| Compound | Space group | Case | Method | Remark | Lower limit of the stable charge states [e] |
|---|---|---|---|---|---|
| Ga₃AlP₄ | No. 215 | substitutional Pd on the Ga site (Pd_Ga), an ordered alloy | DD-RSH-CAM | a charge may not be stable | -3 |